Simulation summary

HISS run on regular Si atom (as a self-trapping site) near the interface of SiO2 on Si3N4, 5.4 Å into the amorphous Si3N4 from interface 1, at a site bonded to 4 N, Fermi level at the VBM of amorphous Si3N4 (remark: one site in one model; the carrier is trapped on other atoms nearby; not converged with the cell's size; not checked against measurements) finished: formation energy referenced to the neutral as-built site, charge state -2 = 8.59 eV